According to r2SCAN, a (321)-oriented surface of CsCl-type ThBi has a surface energy γ of 0.7 J m-2.
According to Meep, on r²SCAN, Sc10Ge3Te3 (space group P-62m) has a wire-grid polarizer extinction ratio at 365 nm of 24.3 dB and a TM transmittance of the wire-grid polarizer at 365 nm of 65 %.
At the r²SCAN, with independent particles level, Sr2IrO4 (space group I41/acd) shows a thin-film extinction coefficient (k) at λ = 193 nm of 0.80, an optical constant n of the film at a wavelength of 193 nm of 2.44 and a layer thickness d (OD = 3, λ = 193 nm) of 129 nm.
At the PBEsol level, tetragonal MoNi8 (space group I4/mmm) shows a mass per unit volume of 9.64 g/cm³, an energy relative to competing phases of -5 meV per atom and a density of states at the Fermi energy of 1.19 per eV per atom.
According to r²SCAN+rVV10, orthorhombic InSCl (space group Pmmn) has a formation energy from the elements of -1.1 eV atom⁻¹.
According to r²SCAN0, wurtzite BeO (space group P63mc) has a formation energy from the elements of -3.0 eV atom⁻¹. When it is measured, the formation enthalpy is -611 kJ/mol (298 K).
At the r²SCAN+U level, rhombohedral Ni2Ge3O8 (space group R-3m) shows a shear modulus μ of 82 GPa and an elastic modulus (E) of 203 GPa.
At the r2SCAN level, trigonal SrSi4O9 (space group P321) shows a formation energy from the elements of -3.1 eV atom⁻¹.
According to r2SCAN, tetragonal SnSiO4 (space group I-4) has a V/N of 18 A^3/atom.
At the r2SCAN level, CdAl4Sb4S (space group R3m) shows a formation energy from the elements of -0.4 eV atom⁻¹.
At the r²SCAN+U level, rhombohedral CoTe6O13 (space group R-3) shows a net magnetic moment μ of 0.0 μB/atom.
According to vdW-DF-cx, rhombohedral SnSb2Te4 (space group R-3m) has a net magnetic moment μ of 0.0 μB/atom.